Simulation summary

When HCOOH adsorbed on Ru(0001) precovered with 1.3 chd per nm² (1.59 nm² cell, chd: 1,3-cyclohexadiene) is calculated with rev-vdW-DF2 (remark: the search may have missed a lower arrangement of the layer), the shortest bond from adsorbate O to surface Ru is 2.20 Å, the longest O-C bond length within the adsorbate is 1.31 Å, the C-H bond length within the adsorbate is 1.10 Å and the O-H bond length within the adsorbate is 1.04 Å.